At the DFT (r2SCAN) level, NdRh2Ge2 (space group #139) (remark: 4f levels left out) shows a calculated bandgap of 0.00 eV. At the DFT (r2SCAN) level, ErTaOs$_2$ (space group P4/mmm) shows a mean atomic volume of 17.4 Å³ per atom.